crystal	symmetry	system	theory	result
bixbyite In2O3	-	Zn_{In}-v_{In} associate, charge -1, spin 1/2, on the In site with 6 O at a mean 2.18 Å and the In site with 6 O at a mean 2.19 Å, about C1 symmetry	HSE06	total net spin on indium atoms 0.00 electrons; total net spin on oxygen atoms 1.00 electrons; total net spin on zinc atoms 0.00 electrons
diamond cubic Si	Fd-3m, #227	In_{Si}-O_{i} associate, charge 0, spin 1/2, about Cs symmetry	DD-PBE0 on HSE06 geometries	total net spin on indium atoms 0.13 electrons; total net spin on oxygen atoms 0.05 electrons; total net spin on silicon atoms 0.82 electrons